Simulation summary

Within r2SCAN, monoclinic Ni5Pt in #10 is found to have a lattice parameter a of 3.590 Å, a b lattice parameter of 3.583 Å, a unit-cell edge length c of 5.631 Å, a theoretical density of 11.82 g/cm3, an average nearest-neighbour interatomic distance of 2.483 Å and an average distance from Pt to its 12 nearest neighbors of 2.553 Å.

Within LDA, tetragonal AuRh5 in #123 is found to have a density of states N(E) averaged over approximately E_F ± 0.2 eV of 1.351 states/eV per atom.

trigonal Ir2HfSc2 in #164 was studied in PBEsol (remark: without LO-TO splitting), where its ω_max(Γ) equals 258 cm^-1.

tetragonal ZnZrSc in #129 was studied in optB86b-vdW, where its formation energy from the elements equals -0.22 eV atom⁻¹.